Computed values

Within r2SCAN+U, CrUMoO6 (space group P-31c, no. 163) is found to have an average partial charge on chromium by Bader partitioning of 1.87 e, an average partial charge on uranium by Bader partitioning of 2.98 e, an average partial charge on molybdenum by Bader partitioning of 2.09 e and an average partial charge on oxygen by Bader partitioning of -1.16 e.

PdPt9In2 (space group P4/mmm, no. 123) was studied in DFT-r2SCAN, where its average partial charge on palladium by Bader partitioning equals 0.18 e, its average partial charge on platinum by Bader partitioning equals -0.28 e and its average partial charge on indium by Bader partitioning equals 1.16 e.

Within DFT-r2SCAN, Fe5Co3 (space group Cmmm, no. 65) is found to have an average partial charge on iron by Bader partitioning of 0.16 e and an average partial charge on cobalt by Bader partitioning of -0.26 e.

C17H13CuIN3S (space group P-1, no. 2) was studied in r2SCAN+rVV10, where its average partial charge on nitrogen by Bader partitioning equals -1.32 e, its average partial charge on hydrogen by Bader partitioning equals 0.11 e, its average partial charge on copper by Bader partitioning equals 0.59 e, its average partial charge on carbon by Bader partitioning equals 0.15 e, its average partial charge on sulfur by Bader partitioning equals -0.12 e and its average partial charge on iodine by Bader partitioning equals -0.61 e.